Calculated properties

| Formula | Symmetry | Theory | Net magnetic moment [μB/atom] |
|---|---|---|---|
| triclinic WLi2Si2O7 | P-1, No. 2 | r²SCAN+U | 0.0 |
| monoclinic VZrCa2O6 | C2/m, No. 12 | r²SCAN+U | 0.0 |
| trigonal Ni2AgCl6 | P-31m, No. 162 | r²SCAN+U | 0.3 |
| Ce4CIBr4 | C2/m | r²SCAN+U | 0.2 |
| Ta6CrFe5 | Cmmm | r2SCAN | 0.3 |
| monoclinic copper metaphosphate | C2/c, No. 15 | r2SCAN | 0.0 |
| monoclinic Al11FeCa | C2/m, No. 12 | r2SCAN | 0.0 |
| monoclinic Au2Pd3 | P21/m, No. 11 | r2SCAN | 0.1 |
| orthorhombic PtNiCo14 | Amm2, No. 38 | r2SCAN | 1.6 |
| monoclinic TiFrCl3 | C2/m, No. 12 | r²SCAN+U+rVV10 | 0.0 |
| orthorhombic Sn8Co2Ba | Cccm, No. 66 | r2SCAN | 0.0 |
| C12H8Br2CoN4 | Pnnm | r²SCAN+rVV10 | 0.1 |
| cubic PtMn4Ta | F-43m, No. 216 | r2SCAN | 0.0 |
| tetragonal Ni2ZnK3F9 | P4/mmm, No. 123 | r²SCAN+U | 0.0 |
| Cs3Sc2US6 | C2/m | r²SCAN+rVV10 | 0.2 |
| monoclinic CrFeRbTe3 | P21/m, No. 11 | r²SCAN+rVV10 | 0.1 |